First-principles data

The etch step (*Si)GeBr3 + HCl(g) → *SiH + GeBr3Cl(g) (HCl breaking the last Ge-Si back bond) on hydrogen-terminated silicon (111) with one Si-H bond per top-layer atom (lateral cell size: 1.15 nm²) was studied in RPBE//r²SCAN+rVV10 (remark: not checked against measurements), where its adsorption energy of the pre-reaction complex (negative if exothermic) equals 0.03 eV, its E(separated products) − E(separated reactants) equals -0.42 eV, its E(adsorbed products) − E(separated reactants) equals -0.36 eV and its desorption energy of the gas-phase product equals -0.07 eV.

Within HSE06-D3(BJ)//r²SCAN+rVV10, the etch step (*O)SiF3 + MeOH(g) → *OH + SiF3(OCH3)(g) (MeOH breaking the last Si-O back bond; once the site has reacted with 2 HF) on amorphous SiO2 with 4.1 OH per nm² (at the Si that starts bonded to F at 1.56, F at 1.57, F at 1.57 and O at 1.60 Å, whose 1.60 Å bond breaks, 1.45 nm² cell) (remark: not checked against measurements; one patch of a glass that a learned potential made; one site of one small amorphous model; the surface is metastable, as it has a lower form) is found to have an adsorption energy of the pre-reaction complex (negative if exothermic) of -0.65 eV, an E(separated products) − E(separated reactants) of 0.34 eV, a reaction energy ΔE at the most favourable site found (isolated reactants to isolated products) of 0.14 eV and an E(adsorbed products) − E(separated reactants) of -0.33 eV.